Calculated properties

Si(110) [Fd-3m]/GdAlO3(001) [Pnma] heterointerface by r²SCAN+rVV10 with HSE06 band edges (remark: 4f levels left out) → VBO (film − the substrate) 4.43 eV, CBO (film − the substrate) -1.29 eV [measured: the interface of Si with GdAlO3 (hexagonal): conduction band offset 2.1 eV (GdAlO3's edge is the higher, film, internal photoemission)]